First-principles data

substitutional Si_(1−x)Tl_x (Fd-3m, x = 3.12%, [Tl] = 1.5×10²¹ cm⁻³), neutral dopants arranged periodically, fixed undoped r2SCAN cell, without spin-orbit interaction by LAK on r2SCAN geometries (remark: not checked against measurements) → doping-induced valence band edge shift (aligned at the host cores) 0.407 eV, band-unfolding weight of the VBM state 74 %, Tl character of the VBM 14 %, shift of the conduction band minimum on doping, referenced to the host atomic cores 0.102 eV, CBM spectral weight 95 %, CBM weight on Tl 3.9 %
In-doped Si₃Ge (P-4m2, 1.56% of Ge sites substituted, 1.9×10²⁰ cm⁻³), long-range-ordered alloy, regularly spaced neutral dopants, constrained to the pristine r2SCAN cell, no SO coupling by LAK on r2SCAN geometries (remark: not checked against measurements) → doping-induced valence band edge shift (aligned at the host cores) 0.087 eV, band-unfolding weight of the VBM state 78 %, In character of the VBM 4.9 %, shift of the conduction band minimum on doping, referenced to the host atomic cores 0.017 eV, CBM spectral weight 99 %, CBM weight on In 0.5 %
heavily Te-doped 4H-SiC (P6_3mc) with 2.78% substitution on the Si sublattice (1.3×10²¹ cm⁻³), uncharged dopants in a regular array, each on a quasi-cubic site next to 4 carbon atoms, r2SCAN lattice as before doping, mirror-only site symmetry, SOC ignored by HSE06 on r2SCAN geometries (remark: not checked against measurements; another form is close in energy, and other methods may prefer it) → doping-induced valence band edge shift (aligned at the host cores) -0.051 eV, band-unfolding weight of the VBM state 97 %, Te character of the VBM 1.0 %
Ge-doped β-Ga₂O₃ (C2/m, 1.67% of Ga sites substituted, 6.3×10²⁰ cm⁻³), periodic supercell, dopant charge state q = 0, site next to 4 O, undoped r2SCAN cell parameters, site point group m, SOC not included by TASK on r2SCAN geometries (remark: not checked against measurements; another form is close in energy, and other methods may prefer it) → doping-induced valence band edge shift (aligned at the host cores) -0.022 eV, band-unfolding weight of the VBM state 98 %, Ge character of the VBM 0.0 %, shift of the conduction band minimum on doping, referenced to the host atomic cores -0.095 eV, CBM spectral weight 99 %, CBM weight on Ge 2.0 %
InGaZnO4 (R3m) with Sr on 25% of the Zn sites (3.1×10²¹ cm⁻³), crystal with Ga and Zn in separate layers, periodic array of neutral dopants, at the undoped r2SCAN lattice, no spin-orbit coupling by LAK on r2SCAN geometries (remark: not checked against measurements) → doping-induced valence band edge shift (aligned at the host cores) -0.275 eV, band-unfolding weight of the VBM state 73 %, Sr character of the VBM 1.9 %, shift of the conduction band minimum on doping, referenced to the host atomic cores 0.165 eV, CBM spectral weight 90 %, CBM weight on Sr 1.2 %
Ga-doped Si₃Ge (P-4m2, 2.08% of Si sites substituted, 7.5×10²⁰ cm⁻³), ordered alloy, periodic array of neutral dopants, site beside 2 Si and 2 Ge, at the undoped r2SCAN lattice, site symmetry mm2, no spin-orbit coupling by LAK on r2SCAN geometries (remark: not checked against measurements; another form is close in energy, and other methods may prefer it) → doping-induced valence band edge shift (aligned at the host cores) 0.123 eV, band-unfolding weight of the VBM state 96 %, Ga character of the VBM 4.0 %, shift of the conduction band minimum on doping, referenced to the host atomic cores 0.060 eV, CBM spectral weight 98 %, CBM weight on Ga 1.0 %
Ge (Fd-3m) with Si on 3.12% of the Ge sites (1.4×10²¹ cm⁻³), periodic array of neutral dopants, at the undoped r2SCAN lattice, no spin-orbit coupling, conduction band edge taken at L by HSE06 on r2SCAN geometries (remark: not checked against measurements) → doping-induced valence band edge shift (aligned at the host cores) -0.020 eV, band-unfolding weight of the VBM state 100 %, Si character of the VBM 1.9 %, shift of the conduction band minimum on doping, referenced to the host atomic cores 0.007 eV, CBM spectral weight 99 %, CBM weight on Si 2.6 %
P-doped Ge (Fd-3m, 2.0×10²⁰ cm⁻³, 0.463 at.% substitutional P), periodically repeated neutral dopants, lattice constants fixed at the undoped r2SCAN values, no SOC, L-point conduction band edge by LAK on r2SCAN geometries (remark: not checked against measurements) → doping-induced valence band edge shift (aligned at the host cores) -0.021 eV, band-unfolding weight of the VBM state 99 %, P character of the VBM 0.3 %, shift of the conduction band minimum on doping, referenced to the host atomic cores -0.040 eV, CBM spectral weight 97 %, CBM weight on P 1.3 %
Ge-doped SnO₂ (P42/mnm, 2.08% of Sn sites substituted, 5.7×10²⁰ cm⁻³), neutral dopants arranged periodically, fixed undoped r2SCAN cell, without spin-orbit interaction by r²SCAN (remark: not checked against measurements) → doping-induced valence band edge shift (aligned at the host cores) 0.029 eV, band-unfolding weight of the VBM state 98 %, Ge character of the VBM 0.0 %, shift of the conduction band minimum on doping, referenced to the host atomic cores -0.041 eV, CBM spectral weight 100 %, CBM weight on Ge 1.5 %
3C-SiC:As (F-43m, 0.926% of Si sites, [As] = 4.5×10²⁰ cm⁻³), neutral dopants arranged periodically, fixed undoped r2SCAN cell, without spin-orbit interaction by LAK on r2SCAN geometries (remark: not checked against measurements) → doping-induced valence band edge shift (aligned at the host cores) -0.015 eV, band-unfolding weight of the VBM state 99 %, As character of the VBM 0.1 %, shift of the conduction band minimum on doping, referenced to the host atomic cores -0.034 eV, CBM spectral weight 100 %, CBM weight on As 1.4 %
β-Ga₂O₃:Se (C2/m) with [Se] = 1.6×10²¹ cm⁻³ (2.78% of the O sites), periodic array of neutral dopants, site beside 3 Ga (1 of them tetrahedral), at the undoped r2SCAN lattice, no spin-orbit coupling by LAK on r2SCAN geometries (remark: not checked against measurements) → doping-induced valence band edge shift (aligned at the host cores) -0.126 eV, band-unfolding weight of the VBM state 70 %, Se character of the VBM 2.4 %, shift of the conduction band minimum on doping, referenced to the host atomic cores 0.153 eV, CBM spectral weight 95 %, CBM weight on Se 1.6 %
3C-SiC:N (F-43m, 0.926% of C sites, [N] = 4.5×10²⁰ cm⁻³), neutral dopants arranged periodically, fixed undoped r2SCAN cell, without spin-orbit interaction by LAK on r2SCAN geometries (remark: not checked against measurements) → doping-induced valence band edge shift (aligned at the host cores) -0.017 eV, band-unfolding weight of the VBM state 98 %, N character of the VBM 0.2 %, shift of the conduction band minimum on doping, referenced to the host atomic cores -0.038 eV, CBM spectral weight 99 %, CBM weight on N 0.5 %
heavily Bi-doped 4H-SiC (P6_3mc) with 6.25% substitution on the Si sublattice (3.0×10²¹ cm⁻³), neutral impurity under periodic boundary conditions, cubic-like (k) site surrounded by 4 C, site-symmetry group 3m, cell held at the undoped r2SCAN lattice, without spin-orbit coupling by LAK on r2SCAN geometries (remark: not checked against measurements; another form is close in energy, and other methods may prefer it; its carriers are neither clearly free nor bound) → doping-induced valence band edge shift (aligned at the host cores) 0.000 eV, band-unfolding weight of the VBM state 82 %, Bi character of the VBM 8.2 %
InGaZnO4 (R3m) with Hf on 11.1% of the Ga sites (1.4×10²¹ cm⁻³), crystal with Ga and Zn in separate layers, periodic array of neutral dopants, at the undoped r2SCAN lattice, no spin-orbit coupling by LAK on r2SCAN geometries (remark: not checked against measurements) → doping-induced valence band edge shift (aligned at the host cores) -0.059 eV, band-unfolding weight of the VBM state 96 %, Hf character of the VBM 0.3 %, shift of the conduction band minimum on doping, referenced to the host atomic cores 0.048 eV, CBM spectral weight 98 %, CBM weight on Hf 1.2 %
SnO2 (P42/mnm) with P on 4.17% of the Sn sites (1.1×10²¹ cm⁻³), periodic array of neutral dopants, at the undoped r2SCAN lattice, no spin-orbit coupling by TASK on r2SCAN geometries (remark: not checked against measurements) → doping-induced valence band edge shift (aligned at the host cores) 0.122 eV, band-unfolding weight of the VBM state 84 %, P character of the VBM 0.0 %, shift of the conduction band minimum on doping, referenced to the host atomic cores -0.244 eV, CBM spectral weight 96 %, CBM weight on P 2.8 %
SiGe (F-43m) with P on 1.56% of the Ge sites (3.7×10²⁰ cm⁻³), ordered alloy, periodic array of neutral dopants, at the undoped r2SCAN lattice, no spin-orbit coupling by LAK on r2SCAN geometries (remark: not checked against measurements) → doping-induced valence band edge shift (aligned at the host cores) -0.028 eV, band-unfolding weight of the VBM state 99 %, P character of the VBM 0.4 %, shift of the conduction band minimum on doping, referenced to the host atomic cores -0.048 eV, CBM spectral weight 96 %, CBM weight on P 3.0 %
In2O3 (Ia-3) with Nb on 6.25% of the In sites (1.9×10²¹ cm⁻³), periodic array of neutral dopants, site beside 6 O, at the undoped r2SCAN lattice, site symmetry 2, no spin-orbit coupling by HSE06 on r2SCAN geometries (remark: not checked against measurements; another form is close in energy, and other methods may prefer it) → doping-induced valence band edge shift (aligned at the host cores) -0.125 eV, band-unfolding weight of the VBM state 86 %, Nb character of the VBM 0.2 %, valence band edge spin splitting (minority minus majority) 0.013 eV, shift of the conduction band minimum on doping, referenced to the host atomic cores -0.085 eV, CBM spectral weight 95 %
InAs:Ge (F-43m, [Ge] = 1.1×10²¹ cm⁻³, 6.25% of the As sublattice), periodically arranged neutral impurities, cell dimensions from r2SCAN+rVV10 for the undoped crystal, no spin-orbit interaction by r²SCAN (remark: not checked against measurements) → doping-induced valence band edge shift (aligned at the host cores) 0.186 eV, band-unfolding weight of the VBM state 92 %, Ge character of the VBM 9.8 %, shift of the conduction band minimum on doping, referenced to the host atomic cores 0.149 eV, CBM spectral weight 98 %, CBM weight on Ge 2.9 %
substitutional Ge_(1−x)As_x (Fd-3m, x = 3.12%, [As] = 1.4×10²¹ cm⁻³), periodically repeated neutral dopants, lattice constants fixed at the undoped r2SCAN values, no SOC, L-point conduction band edge by TASK on r2SCAN geometries (remark: not checked against measurements) → doping-induced valence band edge shift (aligned at the host cores) -0.125 eV, band-unfolding weight of the VBM state 98 %, As character of the VBM 2.7 %, shift of the conduction band minimum on doping, referenced to the host atomic cores -0.161 eV, CBM spectral weight 98 %, CBM weight on As 3.6 %
GaAs:Ge (F-43m, [Ge] = 1.4×10²¹ cm⁻³, 6.25% of the Ga sublattice), neutral dopants arranged periodically, fixed undoped r2SCAN cell, without spin-orbit interaction by r²SCAN (remark: not checked against measurements) → doping-induced valence band edge shift (aligned at the host cores) -0.068 eV, band-unfolding weight of the VBM state 99 %, Ge character of the VBM 1.1 %, shift of the conduction band minimum on doping, referenced to the host atomic cores -0.254 eV, CBM spectral weight 88 %, CBM weight on Ge 8.2 %
β-Ga₂O₃:In (C2/m) with [In] = 3.2×10²¹ cm⁻³ (8.33% of the Ga sites), uncharged dopants in a regular array, each next to 6 oxygen atoms, r2SCAN lattice as before doping, SOC ignored by HSE06 on r2SCAN geometries (remark: not checked against measurements) → doping-induced valence band edge shift (aligned at the host cores) -0.032 eV, band-unfolding weight of the VBM state 94 %, In character of the VBM 0.8 %, shift of the conduction band minimum on doping, referenced to the host atomic cores 0.011 eV, CBM spectral weight 99 %, CBM weight on In 6.4 %
zinc-blende SiC (3C, F-43m) with 6.25% Sn substitution on the Si sublattice (3.0×10²¹ dopants/cm³), neutral dopants arranged periodically, fixed undoped r2SCAN cell, without spin-orbit interaction by r²SCAN (remark: not checked against measurements) → doping-induced valence band edge shift (aligned at the host cores) 0.016 eV, band-unfolding weight of the VBM state 90 %, Sn character of the VBM 4.8 %, shift of the conduction band minimum on doping, referenced to the host atomic cores 0.027 eV, CBM spectral weight 95 %, CBM weight on Sn 8.0 %
In₂O₃ (Ia-3) doped on In sites at an atomic ratio Ga/(Ga + In) = 6.25% (1.9×10²¹ cm⁻³), periodically repeated neutral dopants, site with 6 O neighbors and point symmetry -3, r2SCAN lattice constants of the pristine host, no SOC by HSE06 on r2SCAN geometries (remark: not checked against measurements; another form is close in energy, and other methods may prefer it) → doping-induced valence band edge shift (aligned at the host cores) 0.034 eV, band-unfolding weight of the VBM state 96 %, Ga character of the VBM 0.5 %, shift of the conduction band minimum on doping, referenced to the host atomic cores -0.015 eV, CBM spectral weight 100 %, CBM weight on Ga 3.5 %
Al-doped Ge (Fd-3m, 3.4×10²⁰ cm⁻³, 0.781 at.% substitutional Al), periodically repeated neutral dopants, lattice constants fixed at the undoped r2SCAN values, no SOC, L-point conduction band edge by r²SCAN (remark: not checked against measurements) → doping-induced valence band edge shift (aligned at the host cores) 0.041 eV, band-unfolding weight of the VBM state 98 %, Al character of the VBM 0.8 %, shift of the conduction band minimum on doping, referenced to the host atomic cores 0.030 eV, CBM spectral weight 98 %, CBM weight on Al 0.2 %